Computed values

gas-phase dissociative ionization e⁻ + Ni(CO)2(CNMe) → Ni(CO)2⁺ + CNMe + 2 e⁻, CNMe: methyl isocyanide by CCSD(T)//ωB97X-D3(BJ) (remark: not checked against measurements; a large triples correction) → thermochemical onset at 0 K 9.54 eV
gas-phase ion-pair formation e⁻ + Mg(NH2)(NHtBu) → Mg(NH2)⁻ + NHtBu⁺ (rearranged) + e⁻ by PBE0-D3(BJ)//ωB97X-D3(BJ) (remark: not checked against measurements) → thermochemical onset at 0 K 7.07 eV
gas-phase dissociative ionization e⁻ + V(OH)(OEt)3 → V(OH)(OEt)2⁺ + OEt + 2 e⁻ by B2GP-PLYP-D3(BJ)//ωB97X-D3(BJ) (remark: not checked against measurements; a structure keeps a stray imaginary mode) → thermochemical onset at 0 K 10.11 eV
hmds⁻-forming DEA pathway of gaseous SiF3(hmds), e⁻ + SiF3(hmds) → SiF3 + hmds⁻, hmds: bis(trimethylsilyl)amido by PBE0-D3(BJ)//ωB97X-D3(BJ) (remark: not checked against measurements) → thermochemical onset at 0 K 2.73 eV
the gas-phase dissociative electron attachment e⁻ + BMe2Ph → BMePh + CH3⁻ by CCSD(T)//ωB97X-D3(BJ) (remark: not checked against measurements) → thermochemical onset at 0 K 4.35 eV
gas-phase dissociative ionization e⁻ + MnCp(CO)(PH3) → Mn(CO)(PH3)⁺ + Cp + 2 e⁻ by B2GP-PLYP-D3(BJ)//ωB97X-D3(BJ) (remark: not checked against measurements; a ground state's spin is unsure; spin-contaminated) → thermochemical onset at 0 K 9.16 eV
electron-impact ion-pair formation SbCl3(THF) → SbCl2(THF)⁺ + Cl⁻ in the gas phase, thf: tetrahydrofuran by CCSD(T)//ωB97X-D3(BJ) (remark: not checked against measurements) → thermochemical onset at 0 K 6.26 eV
gas-phase dissociative ionization e⁻ + SbCl3(PMe3) → SbCl2(PMe3) + Cl⁺ + 2 e⁻ by r2SCAN-D4//ωB97X-D3(BJ) (remark: not checked against measurements) → thermochemical onset at 0 K 16.38 eV
the gas-phase dissociative electron attachment e⁻ + SeMe(OtBu) → Se(OtBu)⁻ + CH3 by r2SCAN-D4//ωB97X-D3(BJ) (remark: not checked against measurements) → thermochemical onset at 0 K 0.60 eV
gas-phase dissociative ionization e⁻ + AlCl2(hmds) → AlCl(hmds) + Cl⁺ + 2 e⁻, hmds: bis(trimethylsilyl)amido by ωB97M-V//ωB97X-D3(BJ) (remark: not checked against measurements) → thermochemical onset at 0 K 18.23 eV
the gas-phase dissociative ionization e⁻ + Cr(C6H6) → Cr⁺ + C6H6 + 2 e⁻ by r2SCAN-D4//ωB97X-D3(BJ) (remark: not checked against measurements) → thermochemical onset at 0 K 7.63 eV
gas-phase dissociative ionization e⁻ + V(SiMe3)Cl3 → V(SiMe3)Cl2⁺ (rearranged) + Cl + 2 e⁻ by PBE0-D3(BJ)//ωB97X-D3(BJ) (remark: not checked against measurements) → thermochemical onset at 0 K 9.94 eV
gas-phase dissociative ionization e⁻ + SnMe(NMe2) → SnMe + NMe2⁺ (rearranged) + 2 e⁻ by CCSD(T)//ωB97X-D3(BJ) (remark: not checked against measurements) → thermochemical onset at 0 K 8.56 eV
dissociative electron attachment to gas-phase Cr(CO)4(PH3) producing Cr(CO)4⁻ and PH3 by B2GP-PLYP-D3(BJ)//ωB97X-D3(BJ) (remark: not checked against measurements; spin-contaminated) → thermochemical onset at 0 K -0.06 eV
gas-phase dissociative ionization e⁻ + YEt2(NH2) → YEt2 + NH2⁺ + 2 e⁻ by ωB97M-V//ωB97X-D3(BJ) (remark: not checked against measurements) → thermochemical onset at 0 K 15.46 eV
gas-phase dissociative electron attachment e⁻ + MoMe6 → MoMe5⁻ + CH3 by CCSD(T)//ωB97X-D3(BJ) (remark: not checked against measurements) → thermochemical onset at 0 K -0.10 eV